| formula | case | method | remark | result |
|---|---|---|---|---|
| single W adatom on Rh(111) with both in-plane lattice constants reduced by 3% | - | r2SCAN+rVV10 | this method missed its lab check on metal adatoms; the slab's magnetism may be an artefact | adatom adsorption energy E_ads (gas-phase atom as zero, negative if bound) -6.066 eV |
| a-In-Zn-O (cation ratio In:Zn = 5:1) | In atom (bonded to 6 O at 2.03 to 2.48 Å), quenched, defect-free, sample ID 5 | r2SCAN with semicore states | such values missed their lab check, which had only other elements; a learned potential made the glass | ¹¹⁵In quadrupolar coupling constant C_Q -340 MHz |